Calculated properties

1. SnHfS3Se, 2D slab: rev-vdW-DF2 (remark: doubtful) electron work function 6.3 eV